Calculated properties

| compound | symmetry | method | remark | energy of mixing from CuInSn and CuAuSn in the P42/mmc structure [meV/atom] |
|---|---|---|---|---|
| Cu2InAuSn2 | P-4m2 | LAK | doubtful: it includes the strain energy of another functional's geometry | 1.922 |
| Cu4In3AuSn4 | I-42m | LAK | doubtful: it includes the strain energy of another functional's geometry | 6.318 |